Computed values

PBE0-D3(BJ)//ωB97X-D3(BJ) run on gas-phase ion-pair formation e⁻ + AlMe2(SiCl3) → AlMe(SiCl3)⁺ + CH3⁻ + e⁻ (remark: not checked against measurements) finished: thermochemical threshold at 0 K = 10.11 eV
PBE0-D3(BJ)//ωB97X-D3(BJ) run on gas-phase dissociative electron attachment e⁻ + NbMe5 → NbMe4 + CH3⁻ (remark: not checked against measurements) finished: thermochemical threshold at 0 K = 1.92 eV
ωB97M-V//ωB97X-D3(BJ) run on gas-phase dissociative ionization e⁻ + SiH2Me2 → SiH2Me + CH3⁺ + 2 e⁻ (remark: not checked against measurements) finished: thermochemical threshold at 0 K = 13.63 eV
PBE0-D3(BJ)//ωB97X-D3(BJ) run on gas-phase dissociative ionization e⁻ + GaH2(SMe) → GaH2 + SMe⁺ + 2 e⁻ (remark: not checked against measurements) finished: thermochemical threshold at 0 K = 12.60 eV
r²SCAN-D4//ωB97X-D3(BJ) run on gas-phase reaction e + Pd(PF3)2 → PF3⁺ + Pd(PF3) + 2e (remark: not checked against measurements) finished: thermochemical threshold at 0 K = 12.49 eV
ωB97M-V//ωB97X-D3(BJ) run on gas-phase ion-pair formation e⁻ + TiCpCl3 → TiCl3⁻ + Cp⁺ + e⁻ (remark: not checked against measurements) finished: thermochemical threshold at 0 K = 9.09 eV
B2GP-PLYP-D3(BJ)//ωB97X-D3(BJ) run on gas-phase ion-pair formation e⁻ + Zr(NH2)(NMe2)2 → Zr(NMe2)2⁺ + NH2⁻ + e⁻ (remark: not checked against measurements) finished: thermochemical threshold at 0 K = 9.19 eV
PBE0-D3(BJ)//ωB97X-D3(BJ) run on gas-phase dissociative electron attachment e⁻ + La(OMe)3 → La(OMe)2⁻ + OCH3 (remark: not checked against measurements) finished: thermochemical threshold at 0 K = 3.83 eV
ωB97M-V//ωB97X-D3(BJ) run on dissociative electron ionisation of an isolated AlClBr molecule giving neutral AlBr, Cl⁺ and 2 outgoing electrons (remark: not checked against measurements) finished: thermochemical threshold at 0 K = 15.86 eV
B2GP-PLYP-D3(BJ)//ωB97X-D3(BJ) run on gas-phase dissociative electron attachment e⁻ + HfCl3(NMe2) → HfCl3⁻ + NMe2 (remark: not checked against measurements) finished: thermochemical threshold at 0 K = 3.00 eV
r²SCAN-D4//ωB97X-D3(BJ) run on reaction PCl4(g) + e⁻ → PCl3(g) + Cl⁻(g) (remark: not checked against measurements) finished: thermochemical threshold at 0 K = -2.34 eV
ωB97M-V//ωB97X-D3(BJ) run on e + NbF2Cl → F + NbFCl+ + 2e (dissociative ionization, gas phase) (remark: not checked against measurements) finished: thermochemical threshold at 0 K = 13.89 eV